At the DFT-r2SCAN level, ordered YHf0.5Zr0.5NO2 [C2, #5] shows an average distance from the Y site to its 5 nearest neighbors of 2.333 Å. According to DFT-r2SCAN, AlYN2 [C2/m, #12] has an average distance from the Y site to its 5 nearest neighbors of 2.343 Å.